crystal & case & theory & remark & adsorption energy relative to the isolated gas-phase atom (positive = exothermic) [eV] \\
\hline
adsorbed Pd monomer on the clean (001) surface of beta-Mo$_{2}$N & no chemical reaction with the support & RPBE & the same calculation in r2SCAN+rVV10 missed its lab check & 3.34 \\